Simulation summary

tetragonal AgPt2B2 (I4/mmm) by DFT (r2SCAN) (remark: metallic, and in good metals electrons carry most of the heat) → B/G 2.91, longitudinal wave velocity 4.20 km/s, shear wave velocity 2.04 km/s, Debye velocity 2.29 km/s, θD 292 K, minimum phonon thermal conductivity 0.84 W m⁻¹ K⁻¹
Y4CTe2 (C2/m) by r²SCAN+rVV10 (remark: metallic, and in good metals electrons carry most of the heat) → B/G 1.56, longitudinal wave velocity 4.62 km/s, shear wave velocity 2.72 km/s, Debye velocity 3.01 km/s, θD 307 K, minimum phonon thermal conductivity 0.66 W m⁻¹ K⁻¹